{"formula": "ScNi", "sg": "No. 221", "xc": "PBEsol", "elastic shear modulus [GPa]": 50, "Young's modulus E [GPa]": 132}
{"formula": "YRu₃Si₂", "sg": "No. 191", "case": "(101̄0) facet", "xc": "PBEsol", "γ_surf [J m-2]": 2.24}